* Ga2NAs in R3m: DFT-LDA atomic volume 16.6 Å3/atom
* MnSi in P63/mmc, started as wurtzite: DFT-LDA (remark: doubtful) heat of formation 0.37 eV per atom [observed: MnSi (P213): formation enthalpy -14.48 kcal/mol, or -0.314 eV/atom (298 K)]
* In2ScAlN4 in Cm, +2% uniaxial strain along [100]: AM05 atomic volume 13.9 Å3/atom
* MoRuSi in No. 189: PET-OMat-S (machine-learned potential) elastic stiffness constant C44 96.40 GPa
* WO3 in P4/nmm, -3% biaxial strain in the (001) plane, other dimensions held: DFT (PBE) E_strain 42.65 meV per atom, mean in-plane normal stress in the tension-positive convention -16.86 GPa
* beta-Si₃N₄ in No. 176, +3% uniaxial deformation along [0001], cell otherwise fixed: GFN1-xTB (tight binding) E_strain 11.38 meV per atom, applied uniaxial stress (σ > 0 for tension) 10.48 GPa
* CeYCo₆B₄ in No. 191, (0001) biaxial strain, ε∥ = +3%, ε⊥ = 0: PET-OMat-S (machine-learned potential) E_strain 25.16 meV per atom, mean in-plane normal stress in the tension-positive convention 11.56 GPa
* ZrTi₆PtSi₈ in No. 6, P = 2.5 GPa: PET-OMAD-S (machine-learned potential) atomic volume 14.6 Å3/atom